[PBEsol ΔSCF on r²SCAN+rVV10 geometries] pristine cobalt (0001) substrate, surface Co atom (bonded to H and 9 Co; level with the adsorbate-free surface's top heavy atom; one of 2 alike) beside reacted SiH(NMe2)3 (split into C6H18N3Si (on Co) and H (on Co)), at a coverage of 1.19/nm² (remark: its lab check passed, but had no case like this; its calibration, in a metal, may not carry over; other products may be lower; about the mean of a spin-split line): EB(Co 2p3/2) (EF = 0, calibrated to one experimental line) = 778.18 eV
[PBEsol ΔSCF on r²SCAN+rVV10 geometries] bare CoSi2(111), ending in a Si-Co-Si trilayer, surface Co atom (bonded to H and 7 Si; 0.6 Å below the adsorbate-free surface's top heavy atom) beside reacted AlH3(NMe3) (split into C3H11AlN (on Co and Si) and H (on Co)), coverage 0.91 per nm² (remark: its lab check passed, but had no case like this; its calibration, in a metal, may not carry over; other products may be lower): EB(Co 2p3/2) (EF = 0, calibrated to one experimental line) = 778.53 eV